Calculated properties

compound; space group; system; method; ⁶⁹Ga quadrupole coupling constant [MHz]; Voronoi spin population of the atom [electrons]
wurtzite GaN; P63mc; Fe on Ga's site next to interstitial N, charge -1, spin 3/2, about Cs symmetry, nucleus: Ga with 4 N at 1.89 to 1.96 Å, 3.19 Å from the atom with the most spin, mean of 2 alike; r2SCAN on HSE06 geometries; -13.8; 0.007